{"compound": "FeRbCl3", "space_group": "P63/mmc", "system": "biaxially strained by +2% in the (0001) plane", "method": "r²SCAN", "strain normal to the (0001) plane [%]": -0.726}